MoO<sub>2</sub>Cl<sub>2</sub> adsorbed on Mo(321) already carrying 7.2 Cl adatoms per square nanometre, slab area 1.11 × 10⁻¹⁴ cm² per cell; rev-vdW-DF2 (remark: this method missed its lab check on clean surfaces; the layer rearranges into a higher form than its reference, and a lower one may exist; an adsorbed state may be short-lived; it may split as it lands); adsorption energy relative to that on the clean surface (positive = destabilized): 2.76 eV
the gas-phase dissociative ionization e⁻ + MgPhCl → MgPh⁺ + Cl + 2 e⁻; CCSD(T)//ωB97X-D3(BJ) (remark: not checked against measurements); thermochemical threshold E<sub>th</sub>(0 K): 11.45 eV
Ta(NtBu)(NEt2)3 adsorbed on a free monolayer of WSe2, coverage 0.66 × 10¹⁴ cm⁻², molecular state; r²SCAN+rVV10; adsorbate net charge from Bader analysis: -0.02 e; change in vacuum level on adsorption: -0.23 eV
2nd intermediate in Si-Ge cleavage with OH⁻(aq) as the etching species and the SiH<sub>2</sub>(GeH<sub>3</sub>)-GeH<sub>3</sub> cluster standing in for SiGe, 6 further explicit waters, etchant at 1 mol/L, associative path; at this point: with the bond broken and a new group on the center; B3LYP-D4/C-PCM; silicon–germanium separation along the bond to the leaving group: 4.304 Å; internuclear separation R(Si–O) of the new bond: 1.668 Å; angle between the newly formed bond and the leaving-group bond: 42 °
amorphous In-Ga-Zn-O (In:Ga:Zn = 5:1:3), Zn atom (neighbours O at 1.87, 1.94, 2.05 and 2.14 Å; nearest metal Zn at 2.78 Å; 2.74 Å from the defect) at an O vacancy (charge +2; the missing O was bonded to 2 In and 2 Zn; nearest metals In at 2.3 Å, In at 2.5 Å, Zn at 2.5 Å, Zn at 2.7 Å and Zn at 2.8 Å); HSE06 on r²SCAN geometries (remark: such values missed their lab check; a learned potential made the glass; includes a lasting rearrangement of the glass; the sign means little, as η is near 1); ⁶⁷Zn NMR quadrupolar coupling parameter C_Q: -33.3 MHz; EFG asymmetry parameter η: 0.87
MgO (Fm-3m), Na on Mg's site next to a vacancy of Mg, charge -1, spin 1, about C2v symmetry, nucleus: Na with 6 O at 2.21 to 2.25 Å, part of the defect, 2.25 Å from the atom with the most spin; HSE06 hybrid DFT (remark: the isotropic part lacks core polarization); smallest-magnitude principal value of the ²³Na hyperfine tensor: -1.82 MHz; principal component of the sodium-23 hyperfine interaction with the second-largest magnitude: -2.75 MHz; principal component of the sodium-23 hyperfine interaction with the greatest magnitude: -4.54 MHz
(100) face of β-ZrF<sub>4</sub>, reaction Zr(CH3COO)* + 3 F* → Zr vacancy + ZrF3(CH3COO)(g) at a top Zr atom (originally bonded to 6 F), periodic surface cell, 1.54 nm² in area; ωB97M-V//r²SCAN+rVV10 (remark: not checked against measurements); etch product desorption energy: 4.32 eV
O vacancy near the amorphous La<sub>2</sub>O<sub>3</sub>/amorphous SiO<sub>2</sub> interface, interface 2, depth 0.1 Å into a-SiO<sub>2</sub>, CN(La) = 2, CN(Si) = 1; HISS (remark: one site in one model; a metastable level in HSE06; not converged with the cell's size; the same calculation in HSE06 missed its lab check); defect level (+1/0) above E<sub>V</sub> of a-La<sub>2</sub>O<sub>3</sub>: 3.18 eV
4H-silicon carbide, complex of a Si-on-C antisite defect and a substitutional O impurity at the C site, 4H polytype, charge 0, on the C site with 4 Si at 1.89 Å, atom: C with 4 Si at 1.91 to 1.92 Å, 3.1 Å from the defect; PBEsol ΔSCF on r²SCAN geometries (remark: such values missed their lab check); C 1s binding energy shift with respect to the corresponding site in the pristine bulk: 0.33 eV; ΔE<sub>B</sub>(C 1s) relative to the perfect-crystal C site average: 0.30 eV
amorphous SiO2 on monolayer MoS2, O dangling bond (backed by one Si) (charge -1; 1.5 Å into the amorphous SiO2 from the interface; nearest its centre are O at 0.0 Å, H at 1.4 Å and Si at 1.6 Å) in a stack; PBEsol on HSE06+D3(BJ) geometries (remark: atoms' shifts narrowly missed their lab check; one small model of the interface); initial-state shift in the 2p binding energy of one sulfur atom caused by the defect centered 4.2 Å away: -0.38 eV; initial-state shift in the 2p binding energy of one silicon atom caused by the defect centered 4.2 Å away: -0.74 eV; initial-state shift in the 1s binding energy of one oxygen atom caused by the defect centered 4.4 Å away: -0.64 eV
pristine (10-10) face of GaN, ordered monolayer of the carboxylic acid C7HF5O2 (R-COOH → RCOO* + H*, R = pentafluorophenyl, H* on a surface anion); optB88-vdW on rev-vdW-DF2 geometries (remark: not checked against measurements; a small difference, which magnifies errors); reaction energy per additional molecule as coverage goes from 2.43 to 3.04 nm⁻² (negative if favourable): -4.2 eV; reaction energy per additional molecule as coverage goes from 3.04 to 4.06 nm⁻² (negative if favourable): -3.3 eV
hydroxylated hexagonal La<sub>2</sub>O<sub>3</sub>(0001) surface with 10.0 OH/nm², reaction O-H* + TaCl5 → O-TaCl4* + HCl (first ligand exchange), slab model with a 1.20 nm² lateral cell; ωB97M-V//r²SCAN+rVV10 (remark: r2SCAN+rVV10 missed its lab check on barriers; a higher saddle may lie on the way; the saddle covers only a later part of the step; the saddle covers only part of the step; the saddle may be that of another motion); reverse barrier height with respect to the products in their adsorbed state: 0.03 eV
Mg/Ta co-substituted Pca2₁ Hf<sub>0.5</sub>Zr<sub>0.5</sub>O<sub>2</sub> (Mg on 3.12% of cation sites, Ta on 6.25% of cation sites), fully relaxed, single Zr<sub>15</sub>Hf<sub>14</sub>Ta<sub>2</sub>MgO<sub>64</sub> SQS; r2SCAN meta-GGA (remark: not checked against measurements); calculated electronic band gap (counting any defect levels): 4.2 eV
GeH4 adsorbed on fluorinated anatase TiO2(101), with 5.2 terminal F and 5.2 bridging F per nm², coverage 0.86 per nm², intact; ωB97M-V//r²SCAN+rVV10 (remark: not checked against measurements); E<sub>ad</sub> (negative values indicate attraction to the surface): -0.20 eV
bare C54-TiSi2(001), recoil ejection of Ti from the surface, kick along the outward normal to the Ti atom, which has 2 Ti-Ti and 8 Ti-Si bonds to the surface and lies 0.07 Å below the highest atom, 1.57 nm² cell at 0 K; r2SCAN meta-GGA; mean length of its Ti–Ti bonds with the surface prior to the kick: 3.17 Å; mean length of its Ti-Si bonds to the surface before the kick: 2.70 Å; initial Bader charge of the Ti recoil atom: 1.18 e; average QTAIM charge of the Si atoms directly bonded to it before the impulse: -0.59 e; average QTAIM charge of the Ti atoms directly bonded to it before the impulse: 1.19 e
aminated m-HfO<sub>2</sub>(001) surface with bridging NH<sub>2</sub> and bridging OH coverages of 3.8 and 3.8 nm⁻², respectively, surface Hf atom (bonded to 6 O; 1.7 Å below the adsorbate-free surface's top heavy atom) beside adsorbed atomic O, coverage 0.95 × 10¹⁴ cm⁻²; r²SCAN on r²SCAN+rVV10 geometries (remark: the surface is metastable, as it has a lower form; at best metastable, as a reacted form is lower; a bond of the surface opens); ground-state Bader charge of Hf: 2.61 e; atoms-in-molecules (AIM) charge on Hf with the core vacancy present and its charge counted: 2.75 e
interstitial O in amorphous Ga-Zn oxide (Ga:Zn = 1:2), at a site where it rests at charge 0 as a peroxide ion, with O bonded to Ga at 1.97 Å, Zn at 2.29 Å, and O bonded to Zn at 2.05 Å, Ga at 2.11 Å, Zn at 2.21 Å, Fermi level at the conduction band minimum, against ½O2; DD-PBE0 (remark: a learned potential made the glass; not checked against measurements, and a related check on crystals missed; one site in one model); defect formation energy, q = 0: 0.50 eV; defect formation energy, q = -2: -2.78 eV
F-decorated V_N near the interface of h-BN on 1L MoS<sub>2</sub>, 1.8 Å into the h-BN from interface 1; HISS (remark: one site in one model; includes a wider rearrangement of the stack; its depth differs with its charge; the same calculation in HSE06 missed its lab check); ε(+2/0) − E<sub>VBM</sub> (monolayer MoS<sub>2</sub>): 1.48 eV
zirconium nitride (No. 225), relaxed [111] tensile loading at a fixed hydrostatic pressure of −2 GPa, stress and strain measured from equilibrium at that pressure; RPBE (remark: past the first instability in r2SCAN); true tensile stress at 35% strain: 76.5 GPa; true tensile stress at 37.5% strain: 78.2 GPa; true tensile stress at 40% strain: 79.0 GPa; true tensile stress at 42.5% strain: 79.4 GPa; true tensile stress at 45% strain: 78.7 GPa; true tensile stress at 47.5% strain: 77.3 GPa
surface step SiH<sub>3</sub>N(CH<sub>3</sub>)<sub>2</sub>* → N(CH<sub>3</sub>)<sub>2</sub>* + SiH<sub>3</sub>* on Si-terminated tetragonal MoSi<sub>2</sub>(112) with a preadsorbed (CH<sub>3</sub>)<sub>3</sub>CN coverage of 2.4 nm⁻², slab area 1.65 × 10⁻¹⁴ cm² per cell; rev-vdW-DF2 (remark: this method missed its lab check on clean surfaces' barriers; DFT didn't follow the whole path; it binds differently on the clean surface; the clean surface's cell may differ in width); TS energy shift, covered minus clean surface, gas-referenced: 1.70 eV
GB diffusion of Mn in fcc Cu, Σ9 (114)[1-10] symmetric tilt boundary; r2SCAN meta-GGA (remark: this method missed its lab check); activation energy for diffusion along [1-10] (including any defect formation energy): 1.57 eV; activation energy for diffusion along [22-1] (including any defect formation energy): 1.80 eV
Si(111), with one OH on each top Si atom, ordered monolayer of the silanetriol C4H12O3Si (O-H* + R-Si(OH)3 → O-Si(OH)2R* + H2O, R = butyl), areal density 3.13 nm⁻², 2-molecule supercell; rev-vdW-DF2 (remark: not checked against measurements; the silanes aren't cross-linked); grafting energy per molecule from the vapour onto the ungrafted surface (favourable when negative): -1.24 eV; reaction energy per unit area relative to the uncoated surface and gas-phase molecules (negative = favorable): -3.9 eV/nm²
ZB indium phosphide, complex of a substitutional Se impurity at the P site and a P-on-In antisite defect, charge +1, atom: Se with 3 In at 2.61 to 2.62 Å and 1 P at 3.12 Å, part of the defect; r2SCAN meta-GGA; ground-state Bader charge of Se: -0.74 e
tantalum nitride (No. 187), bismuth impurity atoms dissolved, rich limits from the elemental reference phases or the onset of spontaneous vacancy formation, neglecting secondary compound phases; optB86b-vdW on r²SCAN geometries (remark: the same calculation in r2SCAN missed its lab check; this route is in doubt); equilibrium activation energy for diffusion by the Ta vacancy mechanism, relative to its most stable site (Ta-rich limit): 6.66 eV; Q (V_N mechanism, equilibrium, Ta-rich, from the most stable site): 10.20 eV; Q (V_Ta mechanism, equilibrium, N-rich, from the most stable site): 4.00 eV; equilibrium activation energy for diffusion by the N vacancy mechanism, relative to its most stable site (N-rich limit): 18.20 eV
the reaction WF6(g) + 3/2 (CH3)3CNH2(g) → W(s) + 9/8 CH3C(CH2)CH3(g) + 3/2 HCN(g) + 6 HF(g); r²SCAN+rVV10//rev-vdW-DF2 (remark: this method missed its lab check, putting depositions too far uphill); electronic reaction energy ΔE<sub>r</sub>: 8.08 eV; Δ<sub>r</sub>G at 200 °C, p<sub>i</sub> = 1 bar for every gas: 3.29 eV; Δ<sub>r</sub>G at 300 °C, p<sub>i</sub> = 1 bar for every gas: 2.39 eV; Δ<sub>r</sub>G at 400 °C, p<sub>i</sub> = 1 bar for every gas: 1.48 eV
HI* on Al-terminated Ni<sub>2</sub>Al<sub>3</sub>(10-11); detailed balance with unit sticking on rev-vdW-DF2 (remark: this method missed its lab check on binding energies; some starts fell apart, so it may be short-lived); log10 of the desorption rate constant in s⁻¹ at 200 °C: 10.2; log10 of the desorption rate constant in s⁻¹ at 300 °C: 10.9; log10 of the desorption rate constant in s⁻¹ at 400 °C: 11.4
zinc-blende GaAs (F-43m), Ir on Ga's site, charge +1, spin 1/2, about C3v symmetry, nucleus: Ga with 4 As at 2.45 to 2.46 Å, 8.07 Å from the atom with the most spin, mean of 3 alike; HSE06 hybrid DFT (remark: sensitive to the k-mesh); spin-up minus spin-down electron count in the atom's Voronoi cell: 0.005 electrons; net s-electron spin within the atom's projector augmented-wave sphere: 0.002 electrons; spin-up minus spin-down p occupation in the atom's PAW sphere: 0.002 electrons; d-orbital spin population in the atom's PAW sphere: 0.001 electrons
MgZnSe<sub>2</sub> (No. 115), interstitial Al, ordered alloy; r²SCAN+rVV10 with HSE06 band edges (remark: a lower state may be missing; an unsure finite-size correction; the host's gap may be too narrow); ε(3+/+) − E<sub>v</sub>: 1.80 eV; E<sub>c</sub> − ε(3+/+): 1.14 eV
amorphous In-Zn mixed oxide with a molar In-to-Zn ratio of 5:1, O atom (bonded to 3 In; 2.99 Å from the defect) at interstitial H (charge -1; as a hydroxyl; nearest metals In at 2.7 Å, In at 2.7 Å, In at 2.9 Å, In at 3.3 Å and In at 3.3 Å); r2SCAN meta-GGA (remark: such values missed their lab check; a learned potential made the glass; metals trap two of the electrons, and in HSE06 such forms are almost never as stable as charge +1; includes a lasting rearrangement of the glass); C_Q (e²qQ/h) of ¹⁷O: 3.55 MHz; EFG asymmetry parameter η: 0.47
Os<sub>2</sub>Al<sub>3</sub> (No. 139), freestanding 0.71-nm-thick (001)-oriented thin film, slab of 5 atomic planes cleaved to leave Al 1.26 Å above the underlying Os plane on each face, conduction along [110] at 300 K; PBEsol on rescaled r²SCAN geometries (remark: not checked against measurements); width-normalized ballistic conductance at ΔE<sub>F</sub> = -0.2 eV: 7.03 G₀/nm; width-normalized ballistic conductance at ΔE<sub>F</sub> = -0.1 eV: 5.24 G₀/nm; width-normalized ballistic conductance at ΔE<sub>F</sub> = +0.1 eV: 4.05 G₀/nm; width-normalized ballistic conductance at ΔE<sub>F</sub> = +0.2 eV: 3.80 G₀/nm
a 6-atom Co cluster on α-cristobalite SiO2(101) with 4.9 NH2 per nm², lowest form found, unreacted with the surface; HSE06+D3(BJ)//r²SCAN+rVV10 (remark: the same calculation in r2SCAN+rVV10 missed its lab check; may include a change of the surface itself; the program warned about an electronic state; the surface is metastable, as it has a lower form); E<sub>b</sub>/n relative to isolated adatoms (positive = attractive): 0.96 eV; energy released per atom on forming the adsorbed cluster from free gas-phase atoms (positive if exothermic): 1.87 eV
gas-phase ion-pair formation e⁻ + Ta(NtBu)(NMe2)2 → Ta(NtBu)(NMe2)⁻ + NMe2⁺ (rearranged) + e⁻; ωB97M-V//ωB97X-D3(BJ) (remark: not checked against measurements); thermochemical threshold E<sub>th</sub>(0 K): 9.02 eV